{"compound": "KGe₃P₃", "space_group": "Pmc2₁", "system": "(001) biaxial strain, ε = -1.2%", "method": "DFT-LDA", "cell volume per atom [A^3/atom]": 24}
{"compound": "K₂Hf₂O₅", "space_group": "Pnna", "system": "(001) biaxial strain, ε = -1.5%", "method": "GGA-PBEsol", "largest K–ligand distance in the first coordination shell [Å]": 2.681, "strain along the (001) plane normal [%]": 1.618}
{"compound": "ordered ZnS₀.₅Te₀.₅", "space_group": "P3m1", "system": "P3m1-ordered, unlike-pair fraction 38%", "method": "Stillinger-Weber (force field)", "total energy with respect to the P3m1 configuration with 25% unlike-atom pairs [meV/atom]": 2.285}
{"compound": "SnPb₃Se₄", "space_group": "Cmmm", "system": "(001) biaxial strain, ε = +1.5%", "method": "GGA-PBE", "unit-cell edge length a [Å]": 8.862, "unit-cell parameter b [Å]": 12.52, "c-axis length [Å]": 4.312, "ρ_calc [g/cm3]": 7.334, "mean distance to the closest neighbouring atom [Å]": 3.083, "shortest bond length from Se to its first coordination sphere [Å]": 3.059}